PBEsol predicts that Nᵢ⁰ in YSc₅N₆ (C2/m) (calculated in a cell of 24 atoms) has a theoretical energy gap between occupied and unoccupied states of 0.000 eV.

PBEsol predicts that Oᵢ⁰ in CdZnO₂ (Pmn2₁) (calculated in a cell of 32 atoms) has a theoretical energy gap between occupied and unoccupied states of 0.130 eV.

LDA gives As substituting for S in ZrHfS2Se2 (P-3m1) (1 in 8) a theoretical energy gap between occupied and unoccupied states of 0.000 eV.

PW91 gives a 2D sheet of Ta₄SeS a theoretical energy gap between occupied and unoccupied states of 0.000 eV.